{"formula": "Na5CuO2Te", "sg": "P4/mmm", "xc": "rev-vdW-DF2", "remark": "doubtful: it includes the strain energy of another functional's geometry", "energy of formation [eV/atom]": -1.2}
{"formula": "Ca4Mg2As2BiSb", "sg": "Cm", "xc": "mBEEF", "remark": "doubtful: it includes the strain energy of another functional's geometry", "energy of formation [eV/atom]": -1.0}
{"formula": "Cu8Ru", "sg": "I4/mmm", "xc": "WC", "energy of formation [eV/atom]": 0.1}
{"formula": "LaIr2GeSi", "sg": "I4mm", "xc": "rMS-RPBEl", "energy of formation [eV/atom]": -0.9}